First-principles data

HSE06 hybrid DFT gives phosphorus incorporated on the nitrogen sublattice (next to 1 Ga and 3 In) in InGaNAs (space group Cm) (site fraction 1/8) (remark: doubtful: it includes the strain energy of another functional's geometry) an energy of substitution of -0.70 eV.
DFT (PBEsol) predicts that a neutral Ni vacancy in MnFe2Ni (space group I4/mmm) (36-atom cell, from the pure elements) (remark: doubtful) has a formation energy of 3.56 eV.
PET-MAD-S 1.6 (machine-learned potential) gives the (110) surface of IrRhZnSi (space group F-43m) (8.4 Å film) a surface energy γ of 1.62 J m⁻².
r2SCAN+SOC gives MgZr2N3 (space group Pnma) an electronic DOS in a window of about ±0.4 eV centered on the Fermi energy of 0.164 states/eV per atom.
Experiment gives undoped GaN (zincblende, F-43m) a band gap of 3.3 eV (low temperature). mBEEF gives chromium incorporated on the gallium sublattice in zinc-blende GaN (space group F-43m) (doped with 3.7% chromium) a computed largest gap near EF of 1.572 eV and a computed occupied-unoccupied gap of 0.000 eV.
DFT (PBEsol) predicts that the (001) surface of Rh5CuAl6 (space group Immm) (12.8 Å film) has an electronic DOS in a window of about ±0.2 eV centered on the Fermi energy of 0.375 states/eV per atom.
HSE06 hybrid DFT predicts that Pb4S3Se (space group Cmmm) has a computed largest gap near EF of 0.793 eV and a computed occupied-unoccupied gap of 0.793 eV.
SevenNet-0 (machine-learned potential) gives the (110) surface plane of TiIrCoSi (space group F-43m) (d_slab = 6.3 Å) (remark: not the ground state) a surface energy γ of 1.21 J m⁻².
DFT (PBEsol) gives selenium incorporated on the nitrogen sublattice in Zr2InN MAX phase (site fraction 1/8) an electronic DOS in a window of about ±0.4 eV centered on the Fermi energy of 0.430 states/eV per atom.
r2SCAN meta-GGA predicts that the (11-20) surface plane of BaPdP (space group P-6m2) (d_slab = 4.2 Å) has a surface energy γ of 0.84 J m⁻².
BLYP predicts that gallium incorporated on the aluminum sublattice in ZrNiCuAl (space group F-43m) (site fraction 1/8) (remark: doubtful: it includes the strain energy of another functional's geometry) has an energy of substitution of 0.57 eV.
r2SCAN+SOC gives the (010) surface plane of Ba3CaMg (space group Cmcm) (d_slab = 12.1 Å) a surface energy γ of 0.29 J m⁻².
HISS gives the (110) surface plane of KLiO (space group Cmce) (d_slab = 12.8 Å) a VBM depth below vacuum of 3.78 eV.
DFT-LDA gives arsenic incorporated on the silicon sublattice in Zr5Sn3Si (space group P63/mcm) (site fraction 1/4) an electronic DOS in a window of about ±0.4 eV centered on the Fermi energy of 0.578 states/eV per atom.
DFT (PBEsol) gives a (100) film of Ti2In5 (about 10 Å thick, with Zn for the outermost In) a spin polarisation near the Fermi level of 6.91 % and a maximum atom-resolved spin moment of 0.907 μ_B.
r2SCAN+rVV10 gives the (100) surface plane of W2CoPt (space group I4/mmm) (d_slab = 7.5 Å) a computed bandgap of 0.00 eV.
DFT-LDA gives a sheet of ZrSnS2Se2 (space group Pmn21) (3 layers) (remark: doubtful) an electron affinity (EA) of 6.35 eV.
DFT (PBEsol) predicts that a neutral sulfur-on-tin antisite in PbSnSTe (space group P-1) (32 atoms per supercell, pure elements as reference) has a formation energy of 1.68 eV.
r2SCAN meta-GGA predicts that the (001) surface of Ba4Bi2S (space group C2/m) (8.4 Å film) has a VBM depth below vacuum of 2.97 eV.
HSE06 hybrid DFT predicts that lithium incorporated on the silicon sublattice in Mn5Si3-type Zr5Si3 (site fraction 1/12) has an electronic DOS in a window of about ±0.4 eV centered on the Fermi energy of 0.429 states/eV per atom.
optB88-vdW predicts that Zr2Rh2In (space group P4/mbm) has an electronic DOS in a window of about ±0.2 eV centered on the Fermi energy of 0.653 states/eV per atom.
v2-sregTM predicts that the (11-20) surface plane of CuSiAsS (space group R3m) (d_slab = 3.8 Å) has a computed minimum direct band gap of 1.384 eV.
TM gives sulfur incorporated on the selenium sublattice in Hf2Se3 (space group R-3) (doped with 8.33% sulfur) an electronic DOS in a window of about ±0.4 eV centered on the Fermi energy of 0.421 states/eV per atom.
PET-OMat-S (machine-learned potential) gives InAlS3 (space group R3c) a volume per atom of 19.9 Å^3/atom.